Simulation summary

1. reaction Ru(CO)5(gas) + 2 Al(C2H5)3(gas) ⟶ RuAl2(solid) + 6 C2H4(gas) + 5 CO(gas) + 3 H2(gas): CCSD(T) with measured sublimation enthalpies and rev-vdW-DF2's formation energy of the solid reaction enthalpy at 298 K 4.35 eV
2. reaction Pt(CH3)3Cp(g) + (CH3)3CNH2(g) → Pt(s) + CH3C(CH2)NH2(g) + 9/2 C2H4(g): ωB97M(2) with measured sublimation enthalpies (remark: the same calculation in ωB97M-V missed its lab check) reaction enthalpy at 298 K 1.82 eV
3. reaction Rh(acac)3(g) + SiHCl3(g) + 5/2 H2(g) → RhSi(s) + 3 CH3CCH(g) + 3 CH2CO(g) + 3 HCl(g) + 3 H2O(g), acac: acetylacetonate: ωB97M-V with measured sublimation enthalpies and rev-vdW-DF2's formation energy of the solid (remark: this method missed its lab check) reaction enthalpy at 298 K 8.44 eV
4. the reaction Co(tmeda)Cl2(g) + 4/7 N2O(g) → Co(s) + 6/7 tmeda(g) + 2/7 HCN(g) + 4/7 CO(g) + 4/7 N2(g) + 2 HCl(g), tmeda: tetramethylethylenediamine: ωB97M(2) with measured sublimation enthalpies (remark: the same calculation in ωB97M-V missed its lab check) reaction enthalpy at 298 K 0.86 eV